With r²SCAN, we obtain for a neutral vacant tin site (5-fold site) in Ca$_{2}$Pt$_{4}$ZnSn$_{3}$ [P$\bar{4}$m2, No. 115] (30-atom supercell) a density of electronic states g(E) within roughly 0.4 eV on either side of the Fermi level of 0.462 states/eV per atom.
With LDA, we obtain for neutral interstitial copper in AuCu$_{6}$Sn$_{5}$ [P$\bar{6}$m2, No. 187] (36-atom supercell) a density of electronic states g(E) within roughly 0.4 eV on either side of the Fermi level of 0.362 states/eV per atom.